the reaction Ru(dmbd)(CO)3(g) + 6 NH3(g) → Ru(s) + 6 HCN(g) + 3 CO(g) + 11 H2(g), dmbd: 2,3-dimethylbutadiene | RPBE//rev-vdW-DF2 (remark: this method missed its lab check, putting depositions too far uphill) | ΔE_elec of reaction 15.17 eV | ΔG_rxn (200 °C, each gas at 1 bar) 4.16 eV | ΔG_rxn (300 °C, each gas at 1 bar) 2.42 eV | ΔG_rxn (400 °C, each gas at 1 bar) 0.66 eV
reaction MoCl4(g) + 4/3 SiH3CH3(g) → Mo(s) + 4/3 SiCl3CH3(g) + 2 H2(g) | optB88-vdW//rev-vdW-DF2 (remark: this method missed its lab check, putting depositions too far uphill) | ΔE_elec of reaction -2.80 eV | ΔG_rxn (200 °C, each gas at 1 bar) -3.10 eV | ΔG_rxn (300 °C, each gas at 1 bar) -3.15 eV | ΔG_rxn (400 °C, each gas at 1 bar) -3.21 eV